Calculated properties

According to HSEsol, molybdenum(IV) telluride (MoTe₂) (space group P6̄m2) has a calculated energy band gap of 1.2 eV. Experiment gives MoTe2 (phase not stated) a band gap of 1.0 eV (layer-type structure).
According to SevenNet-l3i5 (machine-learned potential), MoW₃Co₈ (space group P4̄m2) has an elastic stiffness coefficient c44 of 144.1 GPa, a Poisson's ratio (Voigt–Reuss–Hill average) of 0.315, an aggregate compressional wave velocity VP of 6.220 km/s, an aggregate shear-wave velocity VS of 3.231 km/s and a θD from the mean sound velocity of 468.6 K.
According to r2SCAN+D3(BJ), C₄H₂₁NO₆ (space group P2₁/m) (at 0.5 gigapascals) has a min. optical phonon freq. at Γ (imag. as negative) of 46.62 cm^-1.
According to r²SCAN, WCu₄ (space group R3̄m) (at the lattice parameters of WPd₄) has a density of electronic states g(E) within roughly 0.2 eV on either side of the Fermi level of 0.509 states/eV per atom, an elastic stiffness coefficient c11 of 80.85 GPa, an elastic stiffness coefficient c12 of 126.5 GPa, an elastic stiffness coefficient c13 of 23.34 GPa, an elastic stiffness coefficient c33 of 104.2 GPa and an elastic stiffness coefficient c44 of 26.57 GPa.
According to r2SCAN+rVV10, a sheet of Nb2S3Te has a density of electronic states g(E) within roughly 0.2 eV on either side of the Fermi level of 0.761 states/eV per atom.
At the GGA-PBEsol level, Pd₇Cd (space group Fm3̄m) (+2.4% isotropic strain within the (110) plane) shows an atomic volume of 15 Å³ per atom.
At the r²SCAN level, Pd₂MnGa (space group Fm3̄m) (at the lattice parameters of Co₂MnGa) shows a net spin moment of 1.0 Bohr magnetons per atom.
At the GGA-PBEsol level, Mn₆ZnSiN₂ (space group P4/mmm) shows a net spin moment of 0.7 Bohr magnetons per atom.
According to PET-OMat-S (machine-learned potential), UMn2 (space group Cmcm) (remark: doubtful: it relaxed to a cell whose proportions differ from the given one's by over 8%) has a min. optical phonon freq. at Γ (imag. as negative) of 25.83 cm^-1.
According to HSE, In₅AlP₄Sb₂ (space group Pm) (remark: doubtful: it includes the strain energy of another functional's geometry) has a ΔEf of -0.3 eV per atom.
According to LAK, ScRhAuSn (space group I-4m2) (remark: doubtful: it includes the strain energy of another functional's geometry) has a ΔEf of -0.5 eV per atom.
According to HSE, MgV2O5 (space group Cmcm) (+3.38% shear strain between [001] and [100]) has a calculated energy band gap of 3.4 eV.
At the PBEsol+DMFT level, χ-WCo₃ (-0.8% isotropic strain within the (101̄0) plane) shows a largest local d moment surviving at long times in the paramagnet of 0.214 μB, a max. instantaneous d moment of 1.450 μB and a m*/m_band of 1.484.
According to HSE, RhNiCu3Al5 (space group P4mm) has a calculated energy band gap of 0.0 eV.
At the r²SCAN level, YNiAl₄Ge₂ (space group R3̄m) shows an atomic volume of 18 Å³ per atom.
According to r²SCAN, Rb2TeCl4Br2 (space group I4/mmm) (-0.8% uniaxial strain along [110]) has an atomic volume of 32 Å³ per atom.
According to r²SCAN, Zr₅Cu₃ (space group P4/mmm) (+1% isotropic strain within the (001) plane) has a density of electronic states g(E) within roughly 0.2 eV on either side of the Fermi level of 0.839 states/eV per atom, a strain energy of 1.588 meV per atom and a mean in-plane stress σ∥ (positive = tensile) of 1.268 GPa.
At the GFN1-xTB (tight binding) level, Nb7Sn (space group I4/mmm) shows an atomic volume of 18 Å³ per atom.
At the SevenNet-0+D3(BJ) (machine-learned potential) level, LiScHf₂O₆ (space group R3) (remark: without LO-TO splitting) shows an ω_max(Γ) of 735 cm^-1.
At the MACE-MPA-0+D3(BJ) (machine-learned potential) level, K₂NaGeOF₅ (space group I4mm) shows an atomic volume of 14 Å³ per atom.
According to optB88-vdW, Pt₂Ni₃Al₅ (space group C2/m) (+1.5% isotropic strain within the (001) plane) has a density of electronic states g(E) within roughly 0.2 eV on either side of the Fermi level of 0.382 states/eV per atom.
At the BEEF-vdW level, Rb₂TaBr₆ (space group Fm3̄m) shows a min. optical phonon freq. at Γ (imag. as negative) of 20.42 cm^-1.
According to RPA@r2SCAN, Zr₂TeSe (space group P6̄m2) has a ΔEf of -1.2 eV per atom.
At the HSE12 level, Lu₃ScGe₄ (space group Cm) (+1% isotropic strain within the (010) plane) (remark: doubtful: the average over energy may be far from the value at the Fermi level itself, and can even change the other way) shows a density of electronic states g(E) within roughly 0.2 eV on either side of the Fermi level of 0.338 states/eV per atom.